{"formula": "a shorted capacitor of tetragonal (P4mm) PbTiO3 (001) between Pt(001) electrodes", "case": "17 cation planes thick, ending in PbO, fcc Pt strained to fit the film, abrupt single-domain model, with La in place of all the outermost cations at its top interface, polarized away from the top interface", "xc": "PBEsol on r2SCAN+rVV10 geometries", "remark": "not checked against measurements; a band edge is near the Fermi level in r2SCAN+rVV10, so carriers may spill into the film", "change in the top electron barrier on going from the stoichiometric to the off-stoichiometric interface [eV]": 0.43}
{"formula": "short-circuited Mo(110)/Pca2_1-Hf0.5Zr0.5O2(001)/Mo(110) heterostructure", "case": "8 cation planes thick, ordered alloy, bcc Mo strained to fit the film, abrupt single-domain model, polarization counted from cubic fluorite, with 1 O removed for each outermost cation at its top interface, polarized away from the top interface", "xc": "PBEsol on r2SCAN+rVV10 geometries", "remark": "not checked against measurements", "change in the top electron barrier on going from the stoichiometric to the off-stoichiometric interface [eV]": -0.22}